Calculated properties

crystal  symmetry  system  functional  result  experimental value
Li-Ag-In compound Li$_2$AgIn  F$\bar{4}$3m  -  DFT (PBEsol)  lowest Γ-point phonon frequency excluding acoustic modes (imaginary reported as negative) 126.7 cm⁻¹  -
HfSiO4  Cmmm  on the lattice of TiSiO4  DFT (PBEsol)  lowest Γ-point phonon frequency excluding acoustic modes (imaginary reported as negative) -81.13 cm⁻¹; relative permittivity ε$_r$ (electronic contribution, averaged over directions) 4.294; directionally averaged long-wavelength refractive index 2.072  unstrained HfSiO4 (phase not stated): electronic permittivity = 3.8
BiSbSTe$_2$  R3m  -  PET-OMat-S (machine-learned potential)  lowest Γ-point phonon frequency excluding acoustic modes (imaginary reported as negative) -52.92 cm⁻¹  -
Al6P5As  P3m1  -  DFT (PBEsol)  lowest Γ-point phonon frequency excluding acoustic modes (imaginary reported as negative) 54.91 cm⁻¹  -
indium scandium aluminum nitride (In$_2$Sc$_3$Al$_3$N$_8$)  Pm  -  PET-OMat-S (machine-learned potential)  lowest Γ-point phonon frequency excluding acoustic modes (imaginary reported as negative) 94.82 cm⁻¹  -
Au-Cu-Sn compound AuCuSn$_2$  P$\bar{3}$m1  -  DFT (PBE)  lowest Γ-point phonon frequency excluding acoustic modes (imaginary reported as negative) 76.13 cm⁻¹  -
gallium(III) antimonide-I  -  uniaxial [111] strain of -3%  DFT (PBEsol)  lowest Γ-point phonon frequency excluding acoustic modes (imaginary reported as negative) 222.5 cm⁻¹  -
titanium monosilicide (TiSi)  Cmmm  -  DFT-LDA  lowest Γ-point phonon frequency excluding acoustic modes (imaginary reported as negative) 131.9 cm⁻¹  -
SnO  Pmn21  +3.6% shear strain between [001] and [100]  PBE+D3(BJ)  lowest Γ-point phonon frequency excluding acoustic modes (imaginary reported as negative) 95.73 cm⁻¹; relative permittivity ε$_r$ (electronic contribution, averaged over directions) 7.484  -
CdHg3S3Se  Amm2  -  Stillinger-Weber (force field)  lowest Γ-point phonon frequency excluding acoustic modes (imaginary reported as negative) 57.98 cm⁻¹  -
LaY2LuO6  P3m1  -  SevenNet-0+D3(BJ) (machine-learned potential)  lowest Γ-point phonon frequency excluding acoustic modes (imaginary reported as negative) 65.64 cm⁻¹  -
lanthanum iridium germanide (LaIr$_3$Ge$_2$)  P6/mmm  uniaxial [1$\bar{1}$00] strain of +3%  DFT (PBEsol)  lowest Γ-point phonon frequency excluding acoustic modes (imaginary reported as negative) 46.29 cm⁻¹  -
AuCu3Sn4  C2/m  -  PET-OMAD-S (machine-learned potential)  lowest Γ-point phonon frequency excluding acoustic modes (imaginary reported as negative) 50.66 cm⁻¹  -
Cu3Au-type PdAu$_3$  -  uniaxial [001] strain of +3%  DFT (PBEsol)  lowest Γ-point phonon frequency excluding acoustic modes (imaginary reported as negative) 90.60 cm⁻¹  -
alpha-quartz silicon(IV) oxide  -  -  DFT (PBEsol)  lowest Γ-point phonon frequency excluding acoustic modes (imaginary reported as negative) 121.3 cm⁻¹; relative permittivity ε$_r$ (electronic contribution, averaged over directions) 2.481; directionally averaged long-wavelength refractive index 1.575; extraordinary minus ordinary refractive index 0.009  electronic permittivity = 2.4 (α-quartz), refractive index = 1.553 (quartz, at 589.3 nm, 293 K), size of the birefringence = 0.009 (quartz (amethyst), single crystal)
In$_2$SeS  R3m  +2.25% shear deformation between [1$\bar{1}$00] and [0001]  PBE+D3(BJ)  lowest Γ-point phonon frequency excluding acoustic modes (imaginary reported as negative) 40.37 cm⁻¹  -
wurtzite cadmium monosulfide  P6$_3$mc  biaxial ε$_∥$ = +1.6%, (0001) plane  DFT (PBE)  lowest Γ-point phonon frequency excluding acoustic modes (imaginary reported as negative) 43.02 cm⁻¹  -
barium hydride iodide (BaHI)  P4/nmm  +1.12% shear deformation between [100] and [001]  DFT-LDA  lowest Γ-point phonon frequency excluding acoustic modes (imaginary reported as negative) 64.67 cm⁻¹; relative permittivity ε$_r$ (electronic contribution, averaged over directions) 5.019; directionally averaged long-wavelength refractive index 2.240  -
CdZnO2  P3m1  -  MACE-MPA-0+D3(BJ) (machine-learned potential)  lowest Γ-point phonon frequency excluding acoustic modes (imaginary reported as negative) 62.41 cm⁻¹  -
BiInO$_2$Se  I4mm  -  SevenNet-0 (machine-learned potential)  lowest Γ-point phonon frequency excluding acoustic modes (imaginary reported as negative) -54.11 cm⁻¹  -
barium ruthenium tantalum oxide (Ba$_2$RuTaO$_6$)  Fm$\bar{3}$m  -  SevenNet-0 (machine-learned potential)  lowest Γ-point phonon frequency excluding acoustic modes (imaginary reported as negative) 104.1 cm⁻¹  -
iron cobalt palladium boride (FeCoPd$_2$B$_2$)  Fmm2  -  PET-OMat-S (machine-learned potential)  lowest Γ-point phonon frequency excluding acoustic modes (imaginary reported as negative) -191.5 cm⁻¹  -
smithsonite (ZnCO3)  R-3c  -  DFT (PBE)  lowest Γ-point phonon frequency excluding acoustic modes (imaginary reported as negative) 140.2 cm⁻¹; relative permittivity ε$_r$ (electronic contribution, averaged over directions) 3.415; directionally averaged long-wavelength refractive index 1.848; extraordinary minus ordinary refractive index -0.255  refractive index = 1.7, size of the birefringence = 0.228 (smithsonite, at 589 nm)
ZrMoS2  Pmm2  -  MACE-MPA-0 (machine-learned potential)  lowest Γ-point phonon frequency excluding acoustic modes (imaginary reported as negative) 93.47 cm⁻¹  -
MoSSe  P6$_3$mc  under biaxial strain of +2.4% in the (0001) plane, other dimensions fixed  rev-vdW-DF2  lowest Γ-point phonon frequency excluding acoustic modes (imaginary reported as negative) 24.70 cm⁻¹  -
potassium lanthanum tin oxide (KLaSn$_2$O$_6$)  P4/mmm  -  CHGNet 0.3.0 (machine-learned potential)  lowest Γ-point phonon frequency excluding acoustic modes (imaginary reported as negative) -108.6 cm⁻¹  -
TiHfCN  P4/mmm  uniaxial [001] strain of -0.8%  r2SCAN meta-GGA  lowest Γ-point phonon frequency excluding acoustic modes (imaginary reported as negative) 220.4 cm⁻¹  -
InGaP2  P3m1  +1.5% shear strain between [11-20] and [1-100]  CHGNet 0.3.0+D3(BJ) (machine-learned potential)  lowest Γ-point phonon frequency excluding acoustic modes (imaginary reported as negative) 19.31 cm⁻¹  -
GeSnSTe  R3m  -  MACE-MPA-0 (machine-learned potential)  lowest Γ-point phonon frequency excluding acoustic modes (imaginary reported as negative) 58.22 cm⁻¹  -
copper aluminum titanium oxide (CuAlTi$_2$O$_6$)  R3  uniaxial [1$\bar{1}$00] strain of -1%  DFT (PBE)  lowest Γ-point phonon frequency excluding acoustic modes (imaginary reported as negative) 73.10 cm⁻¹  -
hexagonal tungsten monocarbide  -  biaxial ε$_∥$ = -1.5%, (0001) plane  PET-OMat-S (machine-learned potential)  lowest Γ-point phonon frequency excluding acoustic modes (imaginary reported as negative) 586.4 cm⁻¹  -
potassium metatantalate (KTaO$_3$)  Pm$\bar{3}$m  under biaxial strain of +2.4% in the (111) plane, other dimensions fixed  MACE-MPA-0 (machine-learned potential)  lowest Γ-point phonon frequency excluding acoustic modes (imaginary reported as negative) -181.2 cm⁻¹  -